LDA gives the (010) surface of Ba3MgGe2 (Ibam) (23.0 Å film) (remark: doubtful: it includes the strain energy of another functional's geometry) a specific surface energy of 0.5 J m-2.
PBEsol gives the tetragonal Zn5SrBa4 (101) surface (P4/mmm, No. 123) (11.6 Å thick film) a specific surface energy of 0.7 J m-2.
r2SCAN gives the tetragonal Ta2La2O5Se2 (101) surface (I4/mmm, No. 139) (8.0 Å thick film) a specific surface energy of 0.5 J m-2.
PBEsol predicts that the tetragonal Ga2TiHf2 (100) surface (P4/mbm, No. 127) (10.4 Å thick film) has a specific surface energy of 2.4 J m-2.
PBEsol predicts that the tetragonal CoRh (101) surface (P4/mmm, No. 123) (10.5 Å thick film) has a specific surface energy of 2.3 J m-2.
PBEsol predicts that the rhombohedral Zn2Ca2SrSi2 (11-20) surface (R-3m, No. 166) (6.3 Å thick film) has a specific surface energy of 0.9 J m-2.
r²SCAN+rVV10 predicts that the tetragonal AlPdBaSi2 (100) surface (I-4m2, No. 119) (4.3 Å thick film) (remark: doubtful: it includes the strain energy of another functional's geometry) has a specific surface energy of 1.0 J m-2.
PBEsol gives the cubic Sn2Sc6N (111) surface (Fm-3m, No. 225) (20.5 Å thick film) a specific surface energy of 1.3 J m-2.
PBEsol gives the tetragonal RuNb2Ta2 (001) surface (I4/mmm, No. 139) (16.3 Å thick film) a specific surface energy of 3.4 J m-2.
r2SCAN predicts that the orthorhombic Ru2BaGe2 (100) surface (Fddd, No. 70) (6.3 Å thick film) has a specific surface energy of 1.4 J m-2.
SOGGA gives the (001) surface of Rh2Ni3 (Immm) (19.2 Å film) (remark: doubtful: it includes the strain energy of another functional's geometry) a specific surface energy of 2.6 J m-2.
r2SCAN gives the triclinic Sn13Fe2 (001) surface (P-1, No. 2) (15.7 Å thick film) (remark: doubtful: it includes the strain energy of another functional's geometry) a specific surface energy of 0.6 J m-2.